Computed values

IrTe$_{2}$Br (R3m) by r²SCAN+rVV10 -> hull distance 81 meV per atom, atomisation energy per atom 3.80 eV atom⁻¹, crystal density 7.27 g/cm3, heat of formation with spin-orbit effects included -0.262 eV atom⁻¹
EuLiSb (Pnma) by r²SCAN+rVV10 -> second-order elastic constant C$_{11}$ 70.4 GPa, second-order elastic constant C$_{12}$ 20.9 GPa, second-order elastic constant C$_{13}$ 18.7 GPa, second-order elastic constant C$_{22}$ 88.3 GPa, second-order elastic constant C$_{23}$ 25.7 GPa, second-order elastic constant C$_{33}$ 64.7 GPa
Lu$_{3}$O$_{4}$Br (Cmcm) by r²SCAN with spin–orbit coupling -> magnitude of the valence-band spin splitting 0.00 meV, k-linear spin-splitting coefficient of the valence band 0.00 eV Å, spin splitting of the conduction band 0.00 meV, conduction-band spin-splitting coefficient α 0.00 eV Å
CoPd3 (Pmm2) by r2SCAN meta-GGA -> average volume per atom 14.3 Å³/atom
Zr2FePtBi2 (I-42d) by r²SCAN shifted to the HSE06 gap -> long-wavelength refractive index 4.27, electronic dielectric constant 18.3, real part of the complex refractive index at 589 nm 6.35, Δn (long-wavelength limit) 0.043, birefringence value (Δn) at λ = 589 nm 0.621, photon energy at which the direct absorption coefficient reaches 1 μm⁻¹ 1.65 eV
Bi$_{2}$SnY$_{6}$Te$_{3}$ (C2/m) by r²SCAN+rVV10 -> ε$_{2}$ at 3 eV excluding the intraband (Drude) term 9.6, ε$_{2}$ at 5 eV excluding the intraband (Drude) term 9.3
Rh$_{4}$MgLa$_{2}$P$_{3}$ (P$\bar{4}$m2) by r2SCAN meta-GGA -> La-site V$_{zz}$ 5.80 ×10²¹ V/m², EFG asymmetry (La) 0.26, size of the La NMR quadrupolar coupling C$_{Q}$ 28.9 MHz, frequency of the uppermost La NQR line 6.15 MHz, Mg-site V$_{zz}$ -0.14 ×10²¹ V/m², EFG asymmetry (Mg) 0.00
InSr$_{2}$KBr$_{6}$ (R3) by r²SCAN+rVV10 -> closest Sr–Br contact distance 3.00 angstrom, closest K–Br contact distance 3.25 angstrom, closest In–Br contact distance 3.29 angstrom
LaMg11Pt (C2/m) by r2SCAN meta-GGA -> bare intraband plasma frequency ħω_p 3.96 eV, lowest bare plasma energy over all polarisations 3.59 eV, lowest-energy plasmon 11.27 eV, plasmonic FOM (−Re ε/Im ε) at 633 nm 0.98, solar energy absorption of an opaque layer 27 %, visible light transmittance of a 10 nm film 26 %
Cu$_{15}$Pd$_{2}$La$_{2}$ (R$\bar{3}$m) by r2SCAN meta-GGA -> avg. Bader charge (La) 1.55 e, avg. Bader charge (Pd) -0.43 e, avg. Bader charge (Cu) -0.15 e
NbTiSr$_{2}$O$_{6}$ (C2/m) by r²SCAN+U -> Sr 4d partial density of states at the Fermi level per eV per Sr atom 0.032, Ti 3d partial density of states at the Fermi level per eV per Ti atom 1.05, Nb 4d partial density of states at the Fermi level per eV per Nb atom 0.94, O 2p partial density of states at the Fermi level per eV per O atom 0.034
YbNaFr$_{2}$F$_{6}$ (Fm$\bar{3}$m) by r2SCAN meta-GGA -> opposite-spin valence band edge below the VBM 0.93 eV, fully spin-polarised energy range at the bottom of the conduction band 4.39 eV
ordered Zr$_{0.8}$Ti$_{0.2}$Ru (P4/mmm) by r2SCAN meta-GGA -> Ti-site V$_{zz}$ -0.67 ×10²¹ V/m², EFG asymmetry (Ti) 0.00, size of the Ti NMR quadrupolar coupling C$_{Q}$ 3.97 MHz, frequency of the uppermost Ti NQR line 0.851 MHz
NiBiRbCl$_{6}$ (P312) by HSE06 hybrid DFT -> largest absolute integrated magnetization in any Ni atomic sphere 1.71 Bohr magnetons
Sc$_{4}$FeCl$_{5}$ (P4$_{2}$/nnm) by r2SCAN meta-GGA -> average volume per atom 21.6 Å³/atom
Ga$_{4}$Zn$_{3}$IrCa$_{2}$ (P$\bar{4}$m2) by r2SCAN meta-GGA -> ε$_{2}$ at 3 eV excluding the intraband (Drude) term 11, ε$_{2}$ at 5 eV excluding the intraband (Drude) term 6.4